Relaxed structures from a DFT study of interstitial N at the C core of the basal 90° Shockley partial in SiC (P63mc)

They can include metastable forms and reference structures, such as a clean host or a free molecule. Learned potentials proposed many of the starting structures, and made any amorphous part.

The defect in the dipole's cell (C448NSi448, net moment 1 μB), relaxed in r2SCAN:
897
Lattice="19.5304 -20.1947 -1.4829 17.7455 20.1947 1.5496 0 0 12.3107" pbc="T T T"
Si 5.358 -2.237 -0.085
C 19.099 -17.97 -0.032
Si 20.896 -17.345 -0.032
C 20.981 -15.451 -0.01
C 15.687 -15.425 -0.013
Si 17.46 -14.802 -0.007
Si 22.773 -14.826 -0.005
C 17.498 -12.908 0.013
C 22.813 -12.92 0.02
Si 15.735 -12.277 0.015
Si 21.04 -12.286 0.02
Si 26.388 -12.314 0.041
C 10.428 -10.415 0.027
C 15.736 -10.398 0.034
C 21.052 -10.391 0.039
C 26.399 -10.396 0.049
Si 13.963 -9.781 0.035
Si 19.272 -9.76 0.04
Si 24.619 -9.747 0.047
C 8.648 -7.949 0.015
Si 10.422 -7.355 0.041
C 31.812 -5.318 0.029
Si 6.942 -4.839 -0.019
Si 28.179 -4.575 0.036
C 7.037 -2.955 -0.047
C 33.734 -2.812 -0.004
C 28.169 -2.602 0.002
Si 31.966 -2.15 -0.021
C 13.943 -7.903 0.053
C 19.251 -7.864 0.06
C 24.616 -7.83 0.063
C 29.972 -7.825 0.051
Si 15.698 -7.261 0.06
Si 21.023 -7.231 0.065
Si 26.399 -7.177 0.065
C 10.417 -5.505 0.062
C 15.649 -5.379 0.084
C 20.97 -5.339 0.086
C 26.384 -5.256 0.08
Si 12.154 -4.831 0.082
Si 17.397 -4.73 0.089
Si 22.739 -4.693 0.094
C 12.115 -2.958 0.122
C 17.285 -2.837 0.111
C 22.623 -2.799 0.124
Si 10.36 -2.435 0.134
Si 15.492 -2.223 0.119
Si 20.797 -2.187 0.117
Si 26.226 -2.075 0.132
C 15.272 -0.337 0.143
C 20.58 -0.304 0.136
Si 18.775 0.322 0.125
Si 13.45 0.273 0.177
Si 24.048 0.369 0.195
C 10.103 -0.586 0.294
C 25.842 -0.22 0.301
C 8.664 -0.366 0.534
C 29.619 -0.195 1.304
C 2.931 -0.318 1.416
Si 4.765 0.29 1.382
Si 31.409 0.385 1.426
C 4.93 2.18 1.433
Si 6.764 2.76 1.422
Si 18.241 -17.333 1.509
C 23.653 -15.471 1.529
C 18.326 -15.442 1.528
Si 14.831 -14.777 1.529
Si 20.107 -14.812 1.532
Si 7.767 -7.348 1.548
C 7.779 -5.488 1.542
C 4.442 -2.869 1.465
C 30.998 -2.759 1.531
Si 2.714 -2.213 1.461
Si 34.667 -2.186 1.529
Si 29.208 -2.051 1.501
C 34.876 -0.292 1.491
Si 36.679 0.333 1.504
C 31.584 2.274 1.5
Si 33.357 2.881 1.513
Si 28.165 3.021 1.526
C 6.817 4.673 1.487
C 28.178 4.869 1.542
Si 8.624 5.281 1.55
Si 29.947 5.451 1.54
C 8.634 7.216 1.548
C 12.205 9.776 1.549
Si 10.429 10.438 1.541
C 15.799 12.309 1.532
C 21.102 12.286 1.541
Si 17.584 12.932 1.531
Si 22.874 12.892 1.544
Si 12.241 12.974 1.528
C 17.644 14.824 1.512
C 22.915 14.772 1.524
Si 14.098 15.484 1.506
Si 19.435 15.453 1.51
C 19.555 17.35 1.48
Si 17.81 17.995 1.477
C 14.856 -12.895 1.55
C 20.149 -12.913 1.554
C 25.486 -12.945 1.571
Si 13.091 -12.273 1.553
Si 18.382 -12.283 1.556
Si 23.711 -12.294 1.564
C 13.088 -10.406 1.57
C 18.388 -10.395 1.575
C 23.725 -10.388 1.581
Si 11.313 -9.807 1.569
Si 16.613 -9.766 1.577
Si 21.942 -9.754 1.582
Si 27.291 -9.747 1.591
C 11.302 -7.945 1.581
C 16.59 -7.877 1.596
C 21.929 -7.851 1.601
C 27.296 -7.818 1.6
Si 13.056 -7.302 1.596
Si 18.353 -7.244 1.602
Si 23.707 -7.209 1.606
Si 29.079 -7.171 1.588
C 13.024 -5.43 1.622
C 18.298 -5.356 1.624
C 23.666 -5.31 1.626
C 29.092 -5.236 1.577
Si 9.549 -4.916 1.604
Si 14.757 -4.756 1.628
Si 20.056 -4.714 1.63
Si 30.923 -4.66 1.564
Si 25.446 -4.645 1.63
Si 7.842 -2.485 1.569
C 10.501 2.075 1.621
C 15.94 2.2 1.642
C 21.25 2.229 1.644
C 26.43 2.39 1.639
Si 12.301 2.765 1.631
Si 17.703 2.836 1.635
Si 22.988 2.877 1.645
C 12.234 4.668 1.594
C 17.615 4.725 1.608
C 22.921 4.761 1.611
Si 14.019 5.329 1.597
Si 19.379 5.364 1.606
Si 24.663 5.431 1.598
C 13.99 7.237 1.576
C 19.339 7.257 1.584
C 24.643 7.301 1.581
C 29.953 7.32 1.561
Si 12.202 7.862 1.566
Si 17.558 7.879 1.578
Si 22.869 7.895 1.582
Si 28.179 7.922 1.565
C 17.55 9.77 1.559
C 22.856 9.767 1.567
Si 15.776 10.407 1.551
Si 21.089 10.398 1.56
Si 26.397 10.382 1.571
C 9.559 -3.077 1.657
C 14.662 -2.864 1.657
C 19.939 -2.822 1.653
C 25.353 -2.746 1.668
Si 12.878 -2.271 1.674
Si 18.131 -2.203 1.652
Si 23.489 -2.157 1.668
N 7.982 -0.778 1.669
C 12.604 -0.387 1.748
C 17.927 -0.317 1.665
C 23.221 -0.279 1.72
Si 16.115 0.307 1.675
Si 21.422 0.338 1.679
Si 10.742 0.18 1.846
Si 26.624 0.544 1.882
Si 28.831 0.548 2.807
Si 7.311 0.169 2.927
C 19.098 -17.971 3.046
Si 20.894 -17.345 3.046
Si 5.303 -2.269 3.019
C 5.508 -0.368 2.963
C 32.235 -0.263 2.979
Si 2.065 0.319 2.967
Si 34.032 0.348 3.024
C 7.652 2.064 2.957
C 2.234 2.211 2.986
C 34.202 2.238 3.05
C 29.007 2.394 3.044
Si 4.047 2.825 2.981
Si 30.765 2.943 3.046
Si 5.926 5.332 3.026
C 14.975 14.84 3.048
Si 16.777 15.465 3.046
C 16.893 17.362 3.02
C 20.98 -15.451 3.067
C 15.687 -15.425 3.064
Si 17.46 -14.802 3.07
Si 22.771 -14.825 3.072
C 17.498 -12.909 3.091
C 22.812 -12.92 3.097
Si 15.735 -12.277 3.093
Si 21.039 -12.285 3.097
Si 26.387 -12.314 3.117
C 10.428 -10.416 3.105
C 15.736 -10.398 3.111
C 21.051 -10.39 3.117
C 26.399 -10.396 3.126
Si 13.963 -9.781 3.113
Si 19.272 -9.76 3.118
Si 24.619 -9.747 3.124
C 8.648 -7.952 3.092
C 13.943 -7.903 3.132
C 19.251 -7.864 3.137
C 24.616 -7.83 3.141
C 29.972 -7.826 3.128
Si 10.42 -7.357 3.12
Si 15.698 -7.261 3.138
Si 21.023 -7.231 3.143
Si 26.399 -7.177 3.142
C 10.412 -5.507 3.143
C 31.812 -5.318 3.106
Si 6.92 -4.885 3.086
Si 28.179 -4.575 3.114
C 6.971 -3.034 3.08
C 33.734 -2.812 3.074
C 28.169 -2.602 3.079
Si 31.966 -2.15 3.057
Si 9.53 2.662 3.123
C 9.518 4.608 3.105
C 14.935 4.708 3.143
C 25.545 4.832 3.137
C 30.811 4.816 3.074
Si 11.314 5.287 3.124
Si 16.709 5.352 3.142
Si 22.031 5.382 3.146
Si 27.3 5.466 3.092
C 11.307 7.214 3.105
C 16.67 7.251 3.12
C 21.996 7.267 3.124
C 27.294 7.327 3.102
Si 9.528 7.863 3.088
Si 14.883 7.871 3.112
Si 20.219 7.883 3.12
Si 25.519 7.913 3.116
C 9.536 9.787 3.08
C 14.881 9.771 3.093
C 20.207 9.767 3.101
C 25.511 9.773 3.111
Si 13.104 10.415 3.085
Si 18.438 10.403 3.094
Si 23.738 10.386 3.104
C 13.126 12.327 3.07
C 18.457 12.299 3.074
C 23.739 12.26 3.088
Si 14.919 12.944 3.067
Si 20.234 12.919 3.075
C 20.29 14.809 3.054
Si 22.072 15.423 3.054
C 15.648 -5.378 3.162
C 20.97 -5.339 3.164
C 26.384 -5.256 3.157
Si 12.139 -4.819 3.162
Si 17.396 -4.729 3.166
Si 22.739 -4.693 3.171
C 12.079 -2.932 3.204
C 17.283 -2.836 3.189
C 22.624 -2.799 3.201
Si 10.309 -2.402 3.232
Si 15.488 -2.221 3.197
Si 20.797 -2.187 3.195
Si 26.226 -2.075 3.209
C 15.264 -0.335 3.222
C 20.581 -0.304 3.214
Si 18.775 0.322 3.202
C 13.243 2.167 3.185
C 18.607 2.214 3.178
C 23.867 2.26 3.19
Si 15.019 2.816 3.174
Si 20.358 2.851 3.177
Si 25.57 2.97 3.176
C 20.276 4.737 3.15
Si 13.437 0.274 3.265
Si 24.049 0.37 3.272
C 25.843 -0.22 3.378
C 9.884 -0.568 3.508
C 8.27 -0.556 4.272
C 29.62 -0.195 4.381
C 2.886 -0.319 4.519
Si 4.689 0.294 4.496
Si 31.409 0.385 4.504
C 4.915 2.185 4.52
Si 6.758 2.766 4.513
C 18 19.89 4.525
Si 18.24 -17.333 4.587
C 23.649 -15.464 4.608
C 18.325 -15.442 4.606
Si 14.831 -14.778 4.607
Si 20.106 -14.811 4.61
C 14.856 -12.895 4.628
C 20.149 -12.912 4.632
C 25.485 -12.941 4.647
Si 13.091 -12.273 4.63
Si 18.381 -12.283 4.633
Si 23.709 -12.292 4.641
C 13.088 -10.407 4.647
Si 11.313 -9.807 4.647
Si 7.768 -7.361 4.631
C 7.781 -5.51 4.625
Si 30.924 -4.66 4.642
C 4.413 -2.885 4.559
C 30.998 -2.759 4.609
Si 7.88 -2.398 4.569
Si 2.694 -2.216 4.551
Si 34.666 -2.186 4.607
Si 29.208 -2.051 4.579
C 34.875 -0.292 4.569
Si 36.677 0.332 4.583
C 31.584 2.274 4.577
Si 33.357 2.881 4.591
Si 28.165 3.02 4.604
C 6.812 4.674 4.563
C 28.178 4.868 4.62
Si 8.622 5.281 4.627
Si 29.947 5.45 4.618
C 8.634 7.215 4.625
C 29.953 7.319 4.638
Si 12.202 7.861 4.642
Si 28.179 7.921 4.643
C 12.205 9.776 4.625
C 17.55 9.77 4.636
C 22.855 9.766 4.645
Si 10.429 10.437 4.618
Si 15.775 10.406 4.629
Si 21.086 10.394 4.638
Si 26.397 10.379 4.649
C 15.799 12.309 4.609
C 21.095 12.278 4.619
Si 17.583 12.931 4.609
Si 22.865 12.879 4.623
Si 12.241 12.974 4.606
C 17.642 14.824 4.589
C 22.895 14.75 4.606
Si 14.098 15.484 4.583
Si 19.433 15.451 4.588
C 19.551 17.349 4.558
Si 17.807 17.994 4.554
C 18.388 -10.394 4.653
C 23.724 -10.387 4.659
Si 16.613 -9.766 4.654
Si 21.941 -9.753 4.66
Si 27.291 -9.745 4.668
C 11.302 -7.946 4.658
C 16.59 -7.877 4.674
C 21.929 -7.85 4.678
C 27.296 -7.817 4.677
Si 13.055 -7.299 4.671
Si 18.353 -7.244 4.679
Si 23.707 -7.209 4.683
Si 29.079 -7.17 4.666
C 13.021 -5.425 4.696
C 18.298 -5.356 4.701
C 23.667 -5.31 4.704
C 29.092 -5.236 4.654
Si 9.541 -4.921 4.686
Si 14.755 -4.754 4.704
Si 20.057 -4.714 4.707
Si 25.446 -4.645 4.707
C 9.554 -3.09 4.747
C 14.654 -2.861 4.732
C 19.939 -2.821 4.73
C 25.353 -2.746 4.745
Si 18.131 -2.202 4.729
Si 23.49 -2.157 4.745
C 17.927 -0.317 4.742
C 10.504 2.081 4.711
C 15.94 2.201 4.718
C 21.251 2.229 4.721
C 26.43 2.39 4.717
Si 12.3 2.765 4.711
Si 17.703 2.837 4.712
Si 22.988 2.877 4.722
C 12.234 4.668 4.672
C 17.615 4.725 4.686
C 22.921 4.761 4.689
Si 14.019 5.329 4.675
Si 19.38 5.365 4.684
Si 24.664 5.431 4.675
C 13.99 7.237 4.653
C 19.339 7.257 4.662
C 24.643 7.301 4.658
Si 17.558 7.879 4.656
Si 22.869 7.894 4.66
Si 12.869 -2.261 4.75
C 12.577 -0.379 4.824
C 23.222 -0.279 4.797
Si 16.114 0.308 4.75
Si 21.423 0.338 4.756
Si 10.694 0.182 4.95
Si 26.624 0.544 4.96
Si 7.472 0.212 5.851
Si 28.831 0.548 5.885
C 5.597 -0.359 5.981
C 7.672 2.111 6.04
C 19.095 -17.969 6.125
Si 20.891 -17.342 6.126
C 15.687 -15.425 6.142
C 20.978 -15.448 6.146
Si 17.46 -14.802 6.148
Si 22.769 -14.82 6.15
Si 6.931 -4.858 6.145
C 7.002 -2.985 6.108
Si 5.323 -2.257 6.078
Si 31.966 -2.15 6.135
C 32.234 -0.264 6.057
Si 2.044 0.323 6.057
Si 34.032 0.348 6.103
C 2.227 2.215 6.067
C 34.202 2.238 6.128
C 29.007 2.394 6.121
Si 4.04 2.835 6.061
Si 30.766 2.943 6.124
Si 5.923 5.339 6.103
C 13.125 12.327 6.147
Si 14.918 12.943 6.145
C 14.974 14.84 6.126
C 20.281 14.803 6.134
Si 22.06 15.414 6.138
Si 16.776 15.464 6.124
C 16.892 17.362 6.099
C 17.498 -12.908 6.169
C 22.811 -12.916 6.175
Si 15.735 -12.277 6.17
Si 21.038 -12.284 6.175
Si 26.387 -12.308 6.193
C 10.429 -10.417 6.183
C 15.736 -10.398 6.189
C 21.051 -10.389 6.194
C 26.399 -10.392 6.203
Si 13.963 -9.78 6.19
Si 19.272 -9.76 6.195
Si 24.618 -9.745 6.202
C 8.65 -7.957 6.173
C 13.943 -7.902 6.207
C 19.251 -7.864 6.215
C 24.616 -7.829 6.218
C 29.972 -7.825 6.205
Si 10.421 -7.359 6.199
Si 15.698 -7.26 6.215
Si 21.023 -7.23 6.22
Si 26.399 -7.176 6.22
C 10.414 -5.51 6.221
C 15.648 -5.377 6.237
C 20.971 -5.339 6.241
C 26.384 -5.256 6.235
C 31.812 -5.318 6.184
Si 12.141 -4.821 6.239
Si 17.396 -4.729 6.243
Si 22.74 -4.693 6.249
Si 28.18 -4.575 6.191
C 33.734 -2.812 6.152
C 28.169 -2.602 6.157
Si 9.541 2.692 6.203
C 9.524 4.626 6.186
C 14.936 4.709 6.22
C 20.276 4.737 6.228
C 25.545 4.832 6.215
C 30.811 4.816 6.151
Si 11.318 5.295 6.202
Si 16.71 5.353 6.219
Si 22.031 5.382 6.224
Si 27.3 5.466 6.17
C 11.309 7.219 6.183
C 16.671 7.251 6.197
C 21.996 7.267 6.202
C 27.295 7.326 6.18
Si 9.529 7.865 6.165
Si 14.884 7.871 6.189
Si 20.219 7.882 6.198
Si 25.519 7.912 6.193
C 9.536 9.788 6.157
C 14.881 9.771 6.17
C 20.206 9.765 6.18
C 25.511 9.772 6.189
Si 13.104 10.415 6.162
Si 18.436 10.402 6.172
Si 23.737 10.383 6.183
C 18.454 12.297 6.152
C 23.738 12.255 6.167
Si 20.23 12.915 6.154
C 12.087 -2.936 6.281
C 17.283 -2.836 6.265
C 22.624 -2.799 6.279
Si 10.323 -2.408 6.308
Si 15.488 -2.22 6.271
Si 20.798 -2.187 6.272
Si 26.226 -2.075 6.287
C 15.263 -0.335 6.295
C 20.582 -0.304 6.29
Si 13.434 0.276 6.334
Si 18.778 0.323 6.277
Si 24.049 0.369 6.35
C 13.247 2.169 6.261
C 18.608 2.215 6.255
C 23.867 2.26 6.268
Si 15.021 2.817 6.251
Si 20.359 2.851 6.255
Si 25.57 2.97 6.253
C 25.843 -0.22 6.456
C 9.904 -0.573 6.59
C 8.322 -0.556 7.242
C 29.619 -0.195 7.459
Si 4.742 0.298 7.537
C 4.431 -2.876 7.626
Si 7.893 -2.386 7.62
Si 2.707 -2.214 7.622
C 2.918 -0.316 7.58
Si 31.409 0.385 7.582
C 4.927 2.192 7.587
Si 6.766 2.787 7.58
C 6.812 4.691 7.638
C 19.542 17.347 7.643
Si 17.801 17.995 7.637
C 17.987 19.891 7.611
Si 18.239 -17.332 7.666
C 23.65 -15.462 7.683
C 18.325 -15.441 7.684
Si 14.831 -14.777 7.685
Si 20.106 -14.81 7.688
C 14.856 -12.895 7.706
C 20.149 -12.911 7.71
C 25.483 -12.93 7.723
Si 13.091 -12.273 7.708
Si 18.381 -12.283 7.711
Si 23.708 -12.287 7.719
C 13.088 -10.407 7.725
C 18.388 -10.394 7.73
C 23.723 -10.384 7.737
Si 11.314 -9.808 7.724
Si 16.613 -9.766 7.731
Si 21.941 -9.752 7.737
Si 27.291 -9.745 7.746
C 11.304 -7.946 7.737
Si 7.768 -7.351 7.705
Si 13.056 -7.3 7.748
Si 29.079 -7.17 7.744
C 7.781 -5.495 7.694
C 29.092 -5.236 7.732
Si 30.924 -4.66 7.72
C 30.998 -2.759 7.687
Si 34.665 -2.186 7.687
Si 29.208 -2.051 7.656
C 34.872 -0.292 7.65
Si 36.672 0.334 7.666
C 31.584 2.274 7.655
Si 33.357 2.881 7.669
Si 28.165 3.02 7.682
C 12.238 4.672 7.75
C 28.178 4.868 7.698
Si 8.623 5.292 7.705
Si 29.947 5.45 7.696
C 8.634 7.223 7.704
C 13.992 7.239 7.731
C 19.339 7.257 7.74
C 24.643 7.301 7.736
C 29.954 7.319 7.716
Si 12.203 7.864 7.72
Si 17.558 7.879 7.734
Si 22.868 7.893 7.738
Si 28.18 7.92 7.72
C 12.206 9.778 7.703
C 17.549 9.77 7.714
C 22.855 9.765 7.724
Si 10.429 10.439 7.695
Si 15.775 10.406 7.706
Si 21.087 10.395 7.716
Si 26.398 10.377 7.729
C 15.798 12.308 7.688
C 21.098 12.281 7.697
Si 17.582 12.93 7.687
Si 22.87 12.884 7.701
Si 12.241 12.974 7.683
C 17.64 14.823 7.668
C 22.905 14.759 7.682
Si 19.429 15.45 7.668
Si 14.098 15.484 7.662
C 16.59 -7.877 7.75
C 21.928 -7.849 7.756
C 27.296 -7.817 7.755
Si 18.353 -7.244 7.756
Si 23.707 -7.208 7.761
C 13.024 -5.427 7.772
C 18.299 -5.356 7.777
C 23.667 -5.31 7.781
Si 9.544 -4.917 7.761
Si 14.757 -4.755 7.78
Si 20.057 -4.714 7.784
Si 25.446 -4.645 7.785
C 9.562 -3.086 7.82
C 14.661 -2.862 7.808
C 19.94 -2.822 7.807
C 25.353 -2.746 7.823
Si 12.879 -2.263 7.825
Si 18.133 -2.202 7.804
Si 23.489 -2.157 7.823
C 17.932 -0.317 7.816
Si 16.122 0.308 7.822
Si 21.422 0.338 7.834
C 10.514 2.086 7.783
C 15.943 2.201 7.794
C 21.25 2.229 7.799
C 26.43 2.39 7.794
Si 12.308 2.769 7.787
Si 17.704 2.837 7.789
Si 22.988 2.877 7.8
C 17.616 4.726 7.763
C 22.921 4.761 7.767
Si 14.021 5.331 7.752
Si 19.38 5.365 7.762
Si 24.663 5.431 7.753
C 12.595 -0.379 7.898
C 23.222 -0.279 7.875
Si 10.724 0.185 8.018
Si 26.623 0.544 8.038
Si 7.49 0.226 8.832
C 5.62 -0.352 9.038
Si 28.831 0.548 8.963
Si 5.338 -2.25 9.146
C 32.233 -0.263 9.136
Si 2.067 0.324 9.126
C 7.676 2.127 9.098
C 2.232 2.216 9.141
Si 4.044 2.835 9.131
C 19.098 -17.969 9.202
Si 20.895 -17.343 9.202
C 15.687 -15.425 9.22
C 20.98 -15.449 9.223
Si 17.46 -14.801 9.226
Si 22.772 -14.823 9.228
C 17.498 -12.908 9.247
Si 15.735 -12.277 9.248
C 8.649 -7.951 9.249
Si 6.937 -4.845 9.217
C 7.017 -2.971 9.177
C 33.733 -2.812 9.231
C 28.169 -2.602 9.235
Si 31.965 -2.15 9.213
Si 34.03 0.349 9.182
C 34.201 2.239 9.207
C 29.007 2.394 9.199
Si 30.765 2.943 9.202
C 30.811 4.816 9.229
Si 5.92 5.355 9.174
Si 27.3 5.466 9.248
Si 9.53 7.869 9.243
C 9.536 9.791 9.235
C 14.881 9.772 9.248
Si 13.104 10.416 9.24
C 13.125 12.328 9.225
C 18.456 12.299 9.23
C 23.739 12.259 9.244
Si 14.918 12.944 9.223
Si 20.233 12.918 9.231
C 14.973 14.84 9.205
C 20.287 14.807 9.211
Si 22.067 15.422 9.212
Si 16.775 15.464 9.203
C 16.89 17.362 9.181
C 22.813 -12.918 9.253
Si 21.04 -12.285 9.253
Si 26.387 -12.31 9.273
C 10.429 -10.416 9.26
C 15.736 -10.398 9.266
C 21.051 -10.39 9.272
C 26.398 -10.393 9.282
Si 13.964 -9.781 9.267
Si 19.272 -9.76 9.273
Si 24.618 -9.745 9.28
C 13.944 -7.904 9.284
C 19.251 -7.864 9.292
C 24.616 -7.829 9.296
C 29.972 -7.825 9.284
Si 10.422 -7.357 9.275
Si 15.699 -7.261 9.292
Si 21.023 -7.23 9.298
Si 26.399 -7.176 9.298
C 10.416 -5.507 9.297
C 15.65 -5.379 9.314
C 20.97 -5.339 9.319
C 26.384 -5.256 9.313
C 31.811 -5.317 9.262
Si 12.146 -4.823 9.315
Si 17.398 -4.73 9.32
Si 22.739 -4.693 9.327
Si 28.179 -4.575 9.269
C 17.288 -2.838 9.342
Si 15.496 -2.222 9.347
Si 20.797 -2.187 9.35
C 13.254 2.169 9.337
C 18.607 2.214 9.333
C 23.867 2.26 9.346
Si 9.548 2.696 9.273
Si 15.025 2.819 9.328
Si 20.358 2.851 9.333
Si 25.569 2.97 9.331
C 9.527 4.631 9.261
C 14.938 4.711 9.297
C 20.276 4.737 9.306
C 25.545 4.832 9.293
Si 11.321 5.298 9.278
Si 16.711 5.353 9.297
Si 22.031 5.381 9.302
C 11.31 7.222 9.26
C 16.672 7.252 9.275
C 21.996 7.267 9.28
C 27.294 7.326 9.258
Si 14.885 7.872 9.267
Si 20.219 7.883 9.276
Si 25.519 7.912 9.272
C 20.207 9.767 9.258
C 25.511 9.772 9.268
Si 18.437 10.403 9.25
Si 23.738 10.385 9.26
C 12.099 -2.94 9.355
C 22.624 -2.799 9.357
Si 10.339 -2.404 9.375
Si 26.226 -2.075 9.365
C 15.282 -0.336 9.366
C 20.581 -0.304 9.369
Si 13.467 0.276 9.398
Si 18.776 0.322 9.356
Si 24.048 0.369 9.428
C 25.842 -0.22 9.534
C 9.933 -0.562 9.636
C 8.361 -0.542 10.194
C 29.619 -0.195 10.537
Si 4.761 0.303 10.605
Si 6.756 2.823 10.635
Si 18.241 -17.333 10.742
C 4.446 -2.866 10.702
Si 7.912 -2.355 10.694
Si 2.718 -2.211 10.698
Si 29.207 -2.051 10.734
C 2.934 -0.314 10.655
C 34.876 -0.292 10.725
Si 36.679 0.334 10.739
Si 31.408 0.386 10.66
C 4.93 2.198 10.658
C 31.584 2.274 10.733
Si 33.357 2.882 10.747
C 6.81 4.713 10.704
C 17.643 14.824 10.746
Si 14.097 15.484 10.74
Si 19.434 15.453 10.745
C 19.553 17.35 10.718
Si 17.808 17.995 10.713
C 18.001 19.892 10.685
C 23.654 -15.469 10.763
C 18.326 -15.441 10.762
Si 14.831 -14.777 10.762
Si 20.107 -14.811 10.766
C 14.856 -12.895 10.784
C 20.15 -12.912 10.788
C 25.486 -12.941 10.806
Si 13.091 -12.273 10.785
Si 18.382 -12.283 10.789
Si 23.71 -12.292 10.798
C 13.088 -10.407 10.802
C 18.388 -10.394 10.808
C 23.724 -10.387 10.815
Si 11.313 -9.807 10.802
Si 16.614 -9.766 10.809
Si 21.942 -9.754 10.815
Si 27.291 -9.746 10.825
C 11.304 -7.946 10.814
C 16.59 -7.877 10.829
C 21.928 -7.85 10.834
C 27.296 -7.818 10.833
Si 7.768 -7.346 10.781
Si 13.058 -7.303 10.825
Si 18.353 -7.244 10.835
Si 23.707 -7.209 10.839
Si 29.079 -7.17 10.822
C 7.783 -5.489 10.768
C 13.028 -5.432 10.848
C 29.092 -5.236 10.81
Si 9.546 -4.911 10.835
Si 30.923 -4.66 10.798
C 30.997 -2.759 10.765
Si 34.667 -2.186 10.763
Si 28.165 3.02 10.76
C 12.24 4.675 10.826
C 17.616 4.726 10.841
C 22.921 4.761 10.844
C 28.178 4.868 10.776
Si 8.625 5.297 10.78
Si 14.023 5.332 10.83
Si 19.38 5.365 10.84
Si 24.663 5.431 10.831
Si 29.947 5.45 10.773
C 8.635 7.226 10.78
C 13.992 7.24 10.808
C 19.339 7.258 10.818
C 24.642 7.301 10.814
C 29.953 7.319 10.794
Si 12.204 7.865 10.798
Si 17.558 7.879 10.812
Si 22.869 7.895 10.816
Si 28.179 7.921 10.798
C 12.206 9.778 10.781
C 17.55 9.771 10.792
C 22.856 9.767 10.801
Si 10.429 10.439 10.774
Si 15.776 10.407 10.785
Si 21.089 10.397 10.794
Si 26.397 10.381 10.805
C 15.799 12.309 10.765
C 21.1 12.284 10.774
Si 17.584 12.931 10.765
Si 22.872 12.89 10.778
Si 12.241 12.974 10.762
C 22.91 14.767 10.758
C 18.298 -5.357 10.856
C 23.666 -5.31 10.859
Si 14.761 -4.758 10.858
Si 20.057 -4.714 10.862
Si 25.446 -4.645 10.863
C 9.572 -3.078 10.888
C 14.671 -2.867 10.885
C 19.939 -2.822 10.886
C 25.353 -2.746 10.901
Si 12.893 -2.273 10.9
Si 18.132 -2.203 10.884
Si 23.489 -2.157 10.901
C 17.929 -0.318 10.897
Si 16.119 0.307 10.904
Si 21.421 0.338 10.912
C 10.523 2.081 10.854
C 15.941 2.2 10.874
C 21.25 2.229 10.877
C 26.43 2.39 10.872
Si 12.312 2.773 10.862
Si 17.704 2.836 10.868
Si 22.987 2.877 10.878
C 12.648 -0.386 10.95
C 23.221 -0.279 10.953
Si 10.826 0.178 11.042
Si 26.623 0.544 11.116
Si 7.505 0.339 11.743
Si 28.831 0.548 12.041
C 5.663 -0.338 12.109
C 32.234 -0.263 12.212
Si 2.071 0.323 12.2
C 2.236 2.214 12.218
C 7.66 2.19 12.151
Si 4.05 2.828 12.211
Si 34.032 0.349 12.258
C 34.202 2.239 12.283
C 29.007 2.394 12.277
Si 9.545 2.699 12.34
Si 30.765 2.943 12.279
C 9.53 4.632 12.335
C 30.811 4.816 12.307
Si 5.927 5.339 12.26
Si 27.3 5.466 12.326
C 11.31 7.221 12.337
C 27.294 7.327 12.335
Si 9.53 7.866 12.322
Si 14.884 7.872 12.346
Si 25.519 7.913 12.349
C 9.536 9.789 12.313
C 14.881 9.772 12.326
C 20.207 9.768 12.335
C 25.511 9.774 12.345
Si 13.104 10.416 12.319
Si 18.438 10.404 12.328
Si 23.738 10.388 12.337
C 13.126 12.328 12.303
C 18.458 12.3 12.308
C 23.741 12.262 12.321
Si 14.919 12.944 12.301
Si 20.235 12.92 12.308
C 14.975 14.84 12.282
C 20.292 14.81 12.288
Si 22.074 15.429 12.288
Si 16.777 15.465 12.28
C 16.893 17.363 12.256
C 13.248 2.166 12.417
C 18.607 2.214 12.412
C 23.867 2.26 12.423
Si 15.022 2.816 12.407
Si 20.358 2.851 12.411
Si 25.57 2.97 12.409
C 14.936 4.708 12.376
C 20.276 4.737 12.383
C 25.545 4.832 12.371
Si 11.321 5.298 12.355
Si 16.71 5.352 12.375
Si 22.031 5.382 12.379
C 16.671 7.251 12.353
C 21.996 7.268 12.358
Si 20.219 7.884 12.354
C 18.004 19.892 13.759
